Relaxed structures from a DFT study of interstitial H near the interface of amorphous HfO2 on amorphous Al2O3

They can include metastable forms and reference structures, such as a clean host or a free molecule. Learned potentials proposed many of the starting structures, and made any amorphous part.

A periodic cell (Al52HHf40O158, charge +1), relaxed in HSE06:
251
Lattice="11 0 0 0 11 0 0 0 23.3476" pbc="T T T"
Al 3.291 7.189 0.012
O 0.733 4.551 0.138
Hf 0.028 6.596 0.193
Hf 1.168 9.538 0.343
Hf 4.667 2.318 0.431
O 2.38 0.21 0.53
O 9.65 3.105 0.503
O 3.74 5.477 0.513
O 7.146 7.296 0.615
Hf 8.158 1.856 0.777
Hf 8.076 8.984 1.028
Hf 4.511 10.016 0.96
O 10.072 8.287 1.102
O 1.717 7.632 1.159
O 4.406 7.836 1.329
O 8.586 0.013 1.479
O 7.438 4.994 1.569
O 0.969 1.977 1.668
O 6.319 9.849 1.763
Hf 5.322 5.831 1.857
O 4.386 1.158 1.991
O 5.033 3.771 1.964
O 10.171 5.695 1.998
Hf 0.062 3.814 2.133
O 0.85 9.878 2.354
O 7.053 1.772 2.62
O 3.399 9.947 2.611
Hf 2.328 0.741 2.729
O 1.619 4.435 3.058
Hf 2.874 8.012 3.052
Hf 10.641 8.321 3.119
O 8.439 9.024 3.13
Hf 8.409 5.276 3.293
O 3.881 6.289 3.323
Hf 7.397 10.891 3.336
O 9.53 3.511 3.514
O 6.587 6.462 3.492
Hf 5.288 2.643 3.661
O 1.166 7.197 3.722
O 3.48 1.828 4.122
O 9.394 6.96 4.187
O 7.082 3.98 4.329
O 1.244 0.878 4.428
O 8.954 0.579 4.489
O 4.499 4.235 4.623
Hf 2.594 5.169 4.605
Hf 7.445 7.937 4.718
O 6.353 9.752 4.697
O 3.219 8.571 4.92
Hf 8.373 2.529 5.037
O 10.747 9.151 4.955
O 6.447 1.592 5.185
Hf 10.754 0.099 5.453
O 1.893 3.517 5.556
Hf 5.691 5.557 5.664
O 7.714 6.058 5.782
O 5.737 7.585 5.84
Hf 2.621 1.626 6.048
Hf 4.635 9.282 6.007
O 4.185 0.273 6.092
O 10.038 5.089 6.127
O 1.312 6.034 6.075
Hf 10.519 7.177 6.067
O 10.287 2.079 6.205
O 8.556 8.604 6.219
O 3.793 5.87 6.486
O 1.429 0.015 6.786
O 8.1 3.171 6.909
O 4.328 2.812 7.05
Hf 0.627 4.11 6.996
Hf 5.648 1.242 7.206
O 0.908 8.191 7.317
O 9.911 10.614 7.385
Hf 8.402 5.119 7.462
O 7.731 0.821 7.595
O 6.244 4.998 7.554
Hf 7.939 9.83 7.59
Hf 2.523 6.916 7.692
O 5.896 10.084 7.675
O 1.633 2.42 7.813
O 3.705 8.653 7.846
O 9.591 6.924 7.859
Hf 9.441 1.8 8.078
Hf 0.691 9.945 8.314
O 10.036 3.813 8.404
O 1.497 5.262 8.426
O 3.946 0.724 8.673
Hf 4.844 4.024 8.655
O 6.005 2.378 8.947
O 0.057 0.801 9.29
O 4.072 5.91 9.339
O 8.407 9.225 9.381
Hf 4.364 9.85 9.407
O 8.375 5.507 9.544
Hf 2.311 1.624 9.554
O 2.173 10.277 9.733
O 3.121 3.529 9.759
Hf 9.473 7.383 9.845
O 2.024 7.258 9.93
O 10.964 8.791 9.939
O 9.027 2.175 10.105
O 5.864 8.401 10.063
Hf 2.058 5.222 10.354
O 5.959 10.912 10.418
Hf 9.549 4.138 10.453
O 0.603 3.734 10.669
O 5.654 3.963 10.839
Hf 5.687 1.858 10.896
Hf 4.659 7.026 10.908
O 10.562 6.052 10.984
Hf 7.316 9.581 11.11
Hf 10.315 0.781 11.212
O 3.814 1.466 11.218
O 3.664 8.814 11.158
Hf 1.569 8.848 11.285
O 1.397 1.43 11.449
O 8.448 7.845 11.52
O 8.418 0.191 11.892
O 3.201 5.958 11.994
O 6.258 6.394 12.047
O 8.357 4.267 12.101
Al 6.611 4.642 12.109
O 0.004 10.152 12.177
Al 0.865 3.042 12.292
Al 2.819 1.174 12.675
O 6.55 1.994 12.72
O 10.387 2.135 12.705
Al 10.745 6.202 12.759
O 1.073 7.435 12.873
Al 7.555 7.27 12.993
O 6.86 9.03 13.002
O 0.669 4.712 13.062
O 2.195 10.461 13.167
O 2.254 2.817 13.383
Al 8.197 1.144 13.455
O 4.305 0.616 13.621
O 9.093 6.243 13.555
Al 2.796 6.565 13.632
O 6.63 4.508 13.892
Al 0.39 10.624 13.9
O 3.552 8.168 13.968
Al 8.418 4.422 14.06
Al 5.663 1.519 14.204
H 0.665 8.377 14.169
Al 3.616 10.008 14.246
O 9.61 0.207 14.397
O 8.61 2.66 14.373
O 4.419 5.834 14.451
O 6.975 0.385 14.595
Al 1.508 4.074 14.669
Al 6.832 9.611 14.68
O 6.782 7.307 14.757
O 0.417 9.065 14.846
O 0.845 1.084 14.917
Al 10.242 2.073 14.943
Al 4.893 7.51 15.017
Al 5.408 4.571 15.149
O 1.974 5.809 15.052
O 10.797 3.827 15.284
O 5.168 9.441 15.284
O 5.242 2.748 15.439
O 8.259 9.177 15.65
O 8.419 5.143 15.82
O 3.128 10.842 15.756
Al 8.194 7.339 15.941
Al 2.196 1.336 16.028
O 2.351 3.174 15.98
O 9.945 7.063 16.229
Al 9.166 10.691 16.202
Al 10.22 5.154 16.445
O 9.783 1.446 16.533
Al 0.057 8.405 16.489
O 4.26 7.294 16.658
Al 2.284 6.241 16.802
O 5.828 4.905 16.885
Al 4.319 10.311 17.02
Al 5.52 2.364 17.223
O 1.612 7.883 17.163
O 0.72 5.476 17.319
O 10.427 9.885 17.277
Al 7.602 4.711 17.374
O 5.367 0.671 17.477
O 7.223 2.9 17.457
O 7.308 7.143 17.484
O 8.011 0.116 17.576
O 2.53 1.545 17.727
Al 8.564 1.801 17.659
Al 2.522 3.378 17.775
Al 5.559 7.603 17.797
O 3.171 5.143 17.886
O 9.569 4.418 17.977
O 5.486 9.314 17.976
O 2.925 10.079 18.182
O 4.402 3.158 18.422
Al 4.874 4.972 18.459
Al 6.762 10.391 18.594
Al 2.075 8.673 18.667
O 1.145 3.532 18.931
Al 0.162 5.039 19.014
Al 10.633 10.452 19.038
O 7.585 5.18 19.107
Al 2.665 0.522 19.24
O 9.163 2.139 19.233
O 5.237 6.592 19.164
Al 7.957 7.046 19.263
O 7.577 8.964 19.419
O 0.833 0.647 19.487
O 9.663 6.961 19.486
O 0.545 9.014 19.484
Al 8.797 3.925 19.649
O 1.085 6.302 19.918
O 2.971 7.992 19.983
O 6.677 0.493 20.085
Al 0.958 2.302 20.182
O 2.715 2.01 20.279
O 5.314 4.467 20.275
O 9.437 10.809 20.289
Al 3.931 3.241 20.4
Al 10.962 7.612 20.394
Al 8.239 1.328 20.542
O 3.759 10.681 20.517
O 10.27 4.304 20.56
Al 2.647 6.356 20.773
O 7.816 3.098 20.902
Al 5.693 6.14 20.966
O 7.197 7.085 20.953
O 2.939 4.575 21.106
Al 7.215 8.827 21.133
Al 3.951 8.935 21.149
Al 5.255 0.354 21.245
O 5.031 2.291 21.432
O 5.631 9.438 21.535
Al 6.348 3.542 21.648
O 4.289 7.013 21.701
O 0.453 2.441 21.894
Al 9.569 10.637 22.031
O 0.066 8.131 22.104
O 8.504 1.022 22.288
Al 10.361 3.903 22.349
O 6.385 5.161 22.387
O 1.914 6.386 22.42
O 8.379 9.356 22.373
O 9.419 5.574 22.718
O 3.106 9.008 22.794
O 0.071 10.971 22.841
Al 2.484 4.602 22.885
O 5.136 0.435 23.021
O 2.802 2.842 23.219
Al 1.325 1.598 23.272
O 6.598 2.756 23.299
Al 7.76 5.763 23.329

A periodic cell (Al52HHf40O158, net moment 1 μB), relaxed in HSE06:
251
Lattice="11 0 0 0 11 0 0 0 23.3476" pbc="T T T"
Al 3.302 7.181 0.011
O 0.749 4.539 0.15
Hf 0.04 6.575 0.234
Hf 4.686 2.304 0.432
Hf 1.182 9.532 0.356
O 2.393 0.201 0.529
O 9.665 3.09 0.513
O 3.749 5.472 0.524
O 7.15 7.277 0.609
Hf 8.162 1.855 0.798
Hf 4.523 10.004 0.97
Hf 8.076 8.958 1.083
O 1.737 7.627 1.155
O 10.071 8.258 1.152
O 4.42 7.834 1.326
O 8.591 0 1.474
O 7.454 4.99 1.593
O 0.99 1.968 1.686
O 6.323 9.835 1.795
Hf 5.335 5.817 1.86
O 4.391 1.152 1.996
O 5.047 3.759 1.957
O 10.17 5.661 2.01
Hf 0.071 3.8 2.155
O 0.868 9.885 2.359
O 7.048 1.766 2.608
O 3.413 9.942 2.621
Hf 2.346 0.739 2.752
O 1.622 4.429 3.08
Hf 2.896 8.003 3.056
Hf 10.661 8.347 3.16
O 8.452 9.04 3.165
Hf 8.427 5.277 3.328
O 3.893 6.279 3.313
Hf 7.402 10.903 3.367
O 9.545 3.508 3.546
O 6.598 6.467 3.505
Hf 5.295 2.64 3.667
O 1.184 7.206 3.703
O 3.487 1.837 4.135
O 9.427 6.969 4.197
O 7.093 3.973 4.345
O 8.976 0.581 4.484
O 1.272 0.864 4.457
O 4.524 4.245 4.605
Hf 2.615 5.164 4.625
Hf 7.476 7.939 4.74
O 6.369 9.751 4.711
O 3.248 8.544 4.927
O 10.771 9.16 4.993
Hf 8.398 2.523 5.069
O 6.471 1.569 5.157
Hf 10.773 0.113 5.493
O 1.914 3.524 5.594
Hf 5.74 5.56 5.638
O 7.768 6.048 5.76
O 5.778 7.588 5.868
Hf 4.657 9.285 6.012
O 4.188 0.267 6.077
Hf 2.635 1.626 6.098
O 1.34 6.061 6.07
Hf 10.527 7.201 6.128
O 10.283 2.077 6.206
O 10.073 5.119 6.188
O 8.576 8.617 6.238
O 3.828 5.874 6.454
O 1.408 0.024 6.838
O 8.121 3.189 6.927
O 4.367 2.827 6.983
Hf 0.657 4.141 7.043
Hf 5.666 1.243 7.186
O 0.929 8.203 7.343
O 9.903 10.621 7.415
O 7.743 0.821 7.538
O 6.302 5.035 7.531
Hf 8.44 5.127 7.517
Hf 7.938 9.83 7.615
Hf 2.581 6.945 7.673
O 5.897 10.123 7.665
O 1.613 2.43 7.837
O 3.718 8.697 7.836
O 9.578 6.965 7.911
Hf 9.437 1.8 8.106
O 10.079 3.804 8.444
O 1.525 5.333 8.434
Hf 0.641 9.939 8.375
O 3.879 0.813 8.637
Hf 4.901 4.033 8.593
O 6.019 2.372 8.913
O 4.107 5.888 9.248
O 10.978 0.799 9.39
O 8.416 9.226 9.406
Hf 4.303 9.969 9.394
Hf 2.214 1.669 9.615
O 8.428 5.484 9.583
O 3.252 3.495 9.71
O 2.135 10.355 9.717
Hf 9.434 7.331 9.935
O 0.021 8.66 9.941
O 8.906 2.187 10.048
O 2.299 7.306 9.962
O 5.801 8.486 9.989
Hf 2.224 5.188 10.315
O 5.901 10.983 10.364
O 0.872 3.656 10.498
Hf 9.636 4.041 10.545
O 5.679 4.002 10.783
Hf 4.484 7.18 10.789
Hf 5.603 1.924 10.868
O 10.654 5.993 10.979
Hf 7.23 9.617 11.065
O 3.735 1.445 11.236
O 3.657 9.017 11.21
Hf 10.198 0.857 11.339
Hf 1.558 8.927 11.349
O 1.316 1.364 11.581
O 8.326 7.851 11.567
O 8.252 0.258 11.778
Al 6.542 4.823 12.039
O 3.32 5.94 11.981
O 6.048 6.534 12.012
O 8.279 4.502 12.063
O 10.986 10.103 12.113
O 10.264 2.75 12.165
Al 1.008 3.072 12.195
Al 2.786 1.107 12.723
O 6.457 2.038 12.7
Al 0.123 6.129 12.674
O 1.269 7.441 12.783
O 1.096 4.716 12.93
Al 7.222 7.463 13.011
O 6.66 9.185 12.991
O 2.121 10.412 13.237
Al 8.085 1.263 13.349
O 2.299 2.728 13.413
O 4.274 0.563 13.646
Al 2.831 6.555 13.615
O 9.822 0.719 13.651
O 6.6 4.612 13.829
O 9.782 5.82 13.761
H 9.155 6.618 13.788
Al 8.405 4.448 13.949
Al 0.322 10.64 13.89
O 3.532 8.184 14.03
Al 5.607 1.525 14.194
O 8.605 2.74 14.286
Al 3.558 9.997 14.308
O 4.373 5.858 14.522
O 6.988 0.453 14.558
Al 1.599 4.036 14.654
Al 6.733 9.698 14.71
O 6.586 7.43 14.824
O 0.821 1.149 14.926
Al 10.223 2.093 14.883
Al 5.417 4.606 15.118
O 1.956 5.818 15.054
Al 4.795 7.54 15.116
O 10.867 3.788 15.235
O 10.76 9.611 15.21
O 5.228 2.804 15.372
O 5.096 9.524 15.388
O 8.371 5.18 15.75
O 8.152 9.221 15.651
O 3.028 10.824 15.793
Al 8.11 7.384 15.911
O 2.413 3.177 15.997
Al 2.155 1.34 16.05
O 9.872 7.104 16.234
O 9.606 1.22 16.304
Al 10.207 5.19 16.332
Al 9.283 10.431 16.357
Al 10.988 8.447 16.518
Al 2.237 6.258 16.799
O 4.21 7.347 16.761
O 5.83 4.888 16.874
Al 4.306 10.334 17.023
Al 5.487 2.416 17.154
O 1.562 7.92 17.152
O 5.27 0.749 17.344
Al 7.629 4.663 17.315
O 0.67 5.507 17.294
O 7.224 2.859 17.362
O 7.288 7.191 17.5
O 7.99 0 17.624
Al 8.493 1.672 17.557
O 10.316 9.719 17.634
O 2.447 1.553 17.759
Al 2.517 3.386 17.787
O 9.55 4.377 17.875
O 3.149 5.169 17.891
Al 5.552 7.648 17.856
O 5.483 9.363 18.069
O 2.919 10.083 18.213
O 4.386 3.179 18.41
Al 4.868 4.989 18.437
Al 2.079 8.662 18.678
Al 6.849 10.272 18.706
O 1.13 3.56 18.928
Al 0.119 5.069 18.981
O 9.118 2.067 19.127
O 7.607 5.14 19.053
O 5.269 6.578 19.188
Al 10.67 10.396 19.235
Al 2.654 0.523 19.261
Al 7.989 6.982 19.26
O 9.713 6.868 19.483
O 7.643 8.882 19.503
O 0.83 0.651 19.573
Al 8.801 3.851 19.567
O 0.642 8.996 19.667
O 1.105 6.266 19.927
O 3.029 7.948 19.951
O 6.688 0.449 20.099
Al 0.972 2.337 20.193
O 2.727 2.025 20.278
O 5.346 4.444 20.27
Al 3.963 3.233 20.388
Al 10.983 7.554 20.439
O 9.428 10.803 20.388
Al 8.251 1.299 20.525
O 10.25 4.236 20.527
O 3.76 10.673 20.544
O 7.822 3.059 20.85
Al 2.671 6.332 20.767
Al 5.704 6.104 20.981
O 7.24 7.002 20.98
O 2.974 4.56 21.116
Al 3.96 8.916 21.141
Al 7.232 8.738 21.207
Al 5.268 0.329 21.252
O 5.049 2.266 21.425
O 5.647 9.397 21.53
Al 6.373 3.511 21.636
O 4.308 6.992 21.713
O 0.473 2.443 21.913
O 0.032 8.074 22.148
Al 9.525 10.65 22.13
O 8.469 1.038 22.304
Al 10.363 3.893 22.348
O 6.389 5.12 22.406
O 1.929 6.372 22.418
O 8.37 9.335 22.432
O 9.433 5.544 22.722
O 3.114 8.996 22.787
Al 2.499 4.595 22.89
O 0.057 10.96 22.886
O 5.163 0.414 23.029
O 2.822 2.835 23.23
Al 1.345 1.599 23.29
O 6.612 2.747 23.294
Al 7.77 5.737 23.337

A periodic cell (Al52HHf40O158, net moment 1 μB), relaxed in HSE06:
251
Lattice="11 0 0 0 11 0 0 0 23.3476" pbc="T T T"
Al 3.315 7.176 0.005
O 0.758 4.532 0.157
Hf 0.05 6.57 0.239
Hf 1.191 9.524 0.346
Hf 4.696 2.305 0.435
O 2.403 0.195 0.525
O 9.671 3.083 0.52
O 3.766 5.468 0.519
O 7.145 7.26 0.63
Hf 8.167 1.849 0.79
Hf 4.529 9.999 0.961
Hf 8.076 8.947 1.067
O 1.747 7.624 1.153
O 10.07 8.247 1.153
O 4.428 7.832 1.321
O 8.597 10.993 1.469
O 7.464 4.977 1.592
O 1 1.961 1.689
O 6.33 9.831 1.786
Hf 5.348 5.822 1.861
O 4.396 1.155 1.999
O 5.058 3.761 1.961
O 10.178 5.651 2.015
Hf 0.081 3.792 2.162
O 0.878 9.879 2.353
O 7.053 1.762 2.606
O 3.426 9.942 2.617
Hf 2.357 0.736 2.752
Hf 2.899 8.005 3.049
O 1.633 4.427 3.081
Hf 10.665 8.354 3.159
O 8.457 9.035 3.157
Hf 8.439 5.274 3.321
O 3.9 6.283 3.311
Hf 7.419 10.9 3.352
O 6.611 6.464 3.509
O 9.556 3.507 3.556
Hf 5.301 2.644 3.669
O 1.187 7.209 3.696
O 3.493 1.841 4.138
O 9.432 6.968 4.2
O 7.107 3.981 4.351
O 8.978 0.591 4.489
O 1.276 0.872 4.455
O 4.533 4.249 4.609
Hf 2.621 5.171 4.625
Hf 7.483 7.939 4.738
O 6.383 9.76 4.707
O 3.248 8.554 4.92
O 10.773 9.172 4.988
Hf 8.4 2.532 5.081
O 6.472 1.589 5.173
Hf 10.776 0.124 5.49
O 1.918 3.531 5.598
Hf 5.746 5.566 5.645
O 7.769 6.062 5.786
O 5.779 7.597 5.858
Hf 4.662 9.296 5.997
O 4.191 0.278 6.078
Hf 2.639 1.635 6.099
O 1.334 6.069 6.061
Hf 10.514 7.203 6.13
O 10.287 2.091 6.221
O 10.067 5.124 6.204
O 8.589 8.619 6.235
O 3.828 5.89 6.444
O 1.412 0.035 6.836
O 8.125 3.201 6.942
O 4.368 2.839 6.991
Hf 0.654 4.146 7.044
Hf 5.669 1.254 7.188
O 0.918 8.21 7.34
O 9.906 10.633 7.408
O 6.3 5.041 7.543
Hf 8.437 5.133 7.542
O 7.748 0.834 7.551
Hf 7.944 9.842 7.603
Hf 2.58 6.96 7.658
O 5.901 10.13 7.657
O 1.615 2.438 7.846
O 3.718 8.71 7.814
O 9.567 6.963 7.923
Hf 9.437 1.822 8.122
O 1.535 5.342 8.42
Hf 0.635 9.951 8.367
O 10.085 3.823 8.468
O 3.883 0.824 8.639
Hf 4.905 4.032 8.603
O 6.019 2.372 8.921
O 4.121 5.888 9.254
O 10.964 0.807 9.397
O 8.426 9.241 9.39
Hf 4.307 9.97 9.375
Hf 2.222 1.679 9.62
O 8.426 5.48 9.63
O 3.251 3.508 9.722
O 2.139 10.376 9.704
O 2.329 7.326 9.94
Hf 9.445 7.348 9.933
O 0.03 8.679 9.938
O 5.802 8.475 9.972
O 8.904 2.225 10.07
Hf 2.218 5.209 10.303
O 5.896 10.983 10.351
O 0.857 3.682 10.514
Hf 9.646 4.065 10.584
O 5.732 3.988 10.798
Hf 4.482 7.183 10.788
Hf 5.606 1.915 10.879
O 10.703 6.019 10.937
Hf 7.23 9.619 11.041
O 3.733 1.463 11.243
O 3.675 9.037 11.198
Hf 10.195 0.868 11.346
Hf 1.579 8.976 11.331
O 8.303 7.855 11.534
O 1.313 1.391 11.587
O 8.254 0.254 11.762
O 3.326 5.912 11.972
O 6.046 6.518 12.03
Al 6.55 4.821 12.068
O 10.989 10.116 12.109
O 10.253 2.748 12.193
Al 0.989 3.104 12.207
O 8.332 4.597 12.215
Al 0.146 6.248 12.645
Al 2.774 1.143 12.731
O 6.454 1.996 12.714
O 1.379 7.478 12.72
O 0.998 4.758 12.955
Al 7.21 7.475 12.976
O 6.681 9.196 12.967
O 2.117 10.43 13.232
Al 8.062 1.193 13.362
O 2.293 2.79 13.405
O 4.251 0.583 13.646
Al 2.835 6.563 13.599
O 9.804 0.691 13.662
H 9.441 6.768 13.662
O 6.476 4.522 13.852
Al 0.321 10.635 13.889
O 8.492 6.729 13.979
O 3.526 8.196 14.024
Al 8.233 4.378 14.061
Al 5.604 1.492 14.214
O 8.548 2.68 14.302
Al 3.544 10.017 14.312
O 4.34 5.843 14.534
O 6.964 0.395 14.573
Al 1.558 4.08 14.653
Al 6.705 9.616 14.727
O 6.492 7.542 14.817
O 0.816 1.175 14.896
Al 10.197 2.089 14.864
O 1.941 5.846 15.049
Al 4.748 7.535 15.119
O 10.812 3.826 15.196
Al 5.31 4.545 15.157
O 10.789 9.591 15.209
O 5.192 2.728 15.44
O 5.048 9.565 15.401
O 8.185 9.19 15.616
O 8.408 5.025 15.778
Al 8.155 7.336 15.775
O 3.02 10.863 15.798
Al 2.133 1.366 16.046
O 2.364 3.205 16
O 9.91 7.028 16.222
O 9.63 1.213 16.31
Al 10.223 5.149 16.401
Al 9.278 10.414 16.352
Al 10.984 8.412 16.512
Al 2.264 6.257 16.805
O 4.178 7.309 16.759
O 5.807 4.867 16.877
Al 4.289 10.318 17.023
Al 5.493 2.357 17.219
O 1.556 7.9 17.164
Al 7.596 4.666 17.335
O 0.714 5.458 17.313
O 7.221 2.844 17.399
O 7.32 7.11 17.415
O 5.31 0.682 17.492
Al 8.509 1.664 17.56
O 10.307 9.689 17.626
O 7.985 10.996 17.597
O 2.461 1.562 17.753
Al 2.505 3.395 17.794
Al 5.582 7.597 17.801
O 9.587 4.374 17.936
O 3.161 5.156 17.911
O 5.462 9.303 18.017
O 2.903 10.074 18.204
O 4.387 3.158 18.432
Al 4.872 4.968 18.46
Al 6.769 10.312 18.638
Al 2.077 8.649 18.681
O 1.141 3.539 18.959
Al 0.136 5.04 19.006
O 9.135 2.05 19.132
O 7.607 5.131 19.065
O 5.305 6.568 19.166
Al 7.984 6.994 19.226
Al 10.666 10.377 19.224
Al 2.656 0.514 19.254
O 7.588 8.889 19.434
O 9.7 6.899 19.485
O 0.829 0.636 19.557
Al 8.807 3.84 19.58
O 0.647 8.99 19.673
O 1.095 6.256 19.945
O 3.032 7.929 19.945
O 6.685 0.435 20.096
Al 0.975 2.307 20.208
O 2.727 1.996 20.296
O 5.334 4.445 20.276
Al 3.953 3.218 20.398
Al 10.977 7.553 20.444
O 9.426 10.776 20.383
Al 8.249 1.278 20.517
O 3.768 10.656 20.528
O 10.248 4.229 20.551
O 7.811 3.037 20.835
Al 2.67 6.321 20.769
Al 5.726 6.11 20.969
O 7.25 7.023 20.961
O 2.966 4.547 21.119
Al 3.969 8.901 21.131
Al 7.235 8.764 21.154
Al 5.268 0.32 21.25
O 5.05 2.262 21.429
O 5.648 9.395 21.535
Al 6.375 3.508 21.63
O 4.318 6.983 21.703
O 0.478 2.429 21.924
Al 9.531 10.637 22.125
O 0.045 8.073 22.155
O 8.479 1.03 22.299
Al 10.374 3.886 22.36
O 6.416 5.122 22.387
O 1.939 6.365 22.423
O 8.364 9.326 22.416
O 9.444 5.543 22.732
O 3.121 8.988 22.778
Al 2.508 4.59 22.896
O 0.06 10.948 22.884
O 5.168 0.415 23.029
O 2.83 2.831 23.236
Al 1.358 1.594 23.294
O 6.62 2.749 23.291
Al 7.781 5.73 23.339
